Computed values

| Crystal | Space group | Case | Theory | Remark | Result | measured |
|---|---|---|---|---|---|---|
| Ba3Zr2PbO9 | P-3m1 | - | r2SCAN+rVV10 | - | formation energy -3.12 eV per atom | - |
| K2TlAsCl6 | R3 | +0.8% biaxial strain in the (11-20) plane | DFT (PBEsol) | - | theoretical smallest direct gap 2.047 eV | - |
| HfNbW2C4 | Pmm2 | - | r2SCAN meta-GGA | - | density 12.94 g/cm³; mean distance to the nearest neighbour 2.198 Å; lattice constant a 3.142 Å; lattice constant b 4.457 Å; lattice constant c 6.297 Å; mean distance from the W site to its 6 nearest neighbours 2.204 Å | - |
| MgZn7O8 | P3m1 | +3% biaxial strain in the (0001) plane, other dimensions held | r2SCAN meta-GGA | - | static dielectric constant 9.7 | - |
| Sc2CSb | P6_3/mmc | - | HSE06 hybrid DFT | - | volume 17.9 Å³ per atom | - |
| B5N3As2 | Imm2 | - | DFT-LDA | - | formation energy -0.41 eV per atom | - |
| Cd2Zn3SSe4 | R3m | - | Stillinger-Weber (force field) | - | volume 24.1 Å³ per atom | - |
| NbGa3 | I4/mmm | -0.8% uniaxial strain along [001] | DFT (PBEsol) | without LO-TO splitting | highest zone-center phonon frequency 249 cm⁻¹ | - |
| gamma-TiCu | - | - | GAM | - | theoretical band gap 0.00 eV | - |
| InAl4Sb5 | I-4m2 | -2.4% biaxial strain in the (001) plane | DFT-LDA | - | volume 28.6 Å³ per atom | - |
| Sc2TaNbGe2 | P-4m2 | - | DFT (PBEsol) | - | formation energy -0.67 eV per atom | - |
| WAgGa | P4/nmm | - | DFT (PBEsol) | - | volume 15.8 Å³ per atom | - |
| ScAlGa | Cmcm | on the lattice of ScAlSi | r2SCAN meta-GGA | - | density of states within about 0.2 eV of the Fermi level 0.469 states/eV per atom; Drude plasma energy (mean over directions) 4.354 eV; resistivity times mean free path, ρλ (mean over directions) 14.29 10⁻¹⁶ Ω m² | - |
| W3Rh | Fm-3m | - | DFT-LDA | - | lowest optical phonon at the zone centre (negative if imaginary) -61.04 cm⁻¹ | - |
| InLaPt4 | F-43m | - | DFT (PBEsol) | - | density of states within about 0.2 eV of the Fermi level 0.474 states/eV per atom; Drude plasma energy (mean over directions) 3.248 eV; resistivity times mean free path, ρλ (mean over directions) 18.37 10⁻¹⁶ Ω m² | - |
| V4CN | P-3m1 | - | r2SCAN meta-GGA | - | resistivity at 300 K 20.7 μΩ cm | - |
| TiCu3Zn4 | P4/mmm | - | r2SCAN meta-GGA | - | volume 13.2 Å³ per atom | - |
| MgBiO3 | R-3 | +2% biaxial strain in the (10-10) plane | DFT-LDA | - | volume 13.8 Å³ per atom | - |
| high-pressure clinoenstatite (MgSiO3) | C2/c | - | SCAN0 | - | theoretical band gap 7.82 eV | MgSiO3 (enstatite, Pbca): band gap 8.8 eV (300 K, normal-incidence specular reflectance) |
| NiAs-type ScTe | P63/mmc | +1% uniaxial strain along [1-100] | HISS | doubtful | mean Fermi velocity 5.052 10⁵ m/s | - |
| FrLuS2 | P6_3/mmc | - | r2SCAN meta-GGA | without LO-TO splitting | highest zone-center phonon frequency 286 cm⁻¹ | - |
| Li6Ag2B | Fm-3m | - | PET-MAD-S 1.6 (machine-learned potential) | without LO-TO splitting | highest zone-center phonon frequency 578 cm⁻¹ | - |
| Hf2WSe2Te4 | P3m1 | - | rVV10 | - | density of states within about 0.2 eV of the Fermi level 0.309 states/eV per atom; shear modulus (Hill average) 22.62 GPa; Young's modulus (Hill average) 55.54 GPa; elastic constant C11 90.96 GPa; elastic constant C12 17.30 GPa; elastic constant C13 15.35 GPa | - |
| titanium monosilicide | P4/mmm | on the lattice of TiAl | r2SCAN meta-GGA | without LO-TO splitting | highest zone-center phonon frequency 275 cm⁻¹ | - |
| MnFe2Al | Fm-3m | - | DFT (PBEsol) | not the ground state | density of states within about 0.2 eV of the Fermi level 0.505 states/eV per atom; mean Fermi velocity 1.124 10⁵ m/s; spin polarisation near the Fermi level 78.82 %; largest spin moment on one atom 2.191 μB | - |
| PdAl4Si | P4/mmm | - | PET-OMat-S (machine-learned potential) | without LO-TO splitting | highest zone-center phonon frequency 310 cm⁻¹ | - |
| Ba4Cd4SiGe3 | I4mm | - | HSE06 hybrid DFT | - | theoretical band gap 0.00 eV | - |
| KAlSi | P6_3/mmc | - | DFT (PBEsol) | without LO-TO splitting | highest zone-center phonon frequency 444 cm⁻¹ | - |
| Cs2SN2 | R-3m | - | BEEF-vdW | - | elastic Debye temperature 152.8 K | - |
| ZnAlSbTe | R3m | - | DFT (PBEsol) | doubtful | mean electronic relative permittivity 10.56; long-wavelength refractive index (mean over directions) 3.249 | - |
| BeCd4Se5 | I-4 | - | DFT (PBEsol) | - | hole mass (harmonic mean over directions) 0.220 m_e; shear modulus (Hill average) 19.98 GPa; Young's modulus (Hill average) 53.60 GPa; elastic constant C11 77.53 GPa; elastic constant C12 42.17 GPa | - |
| InAlPSb | Pmm2 | - | HSE06 hybrid DFT | - | theoretical smallest direct gap 0.874 eV | - |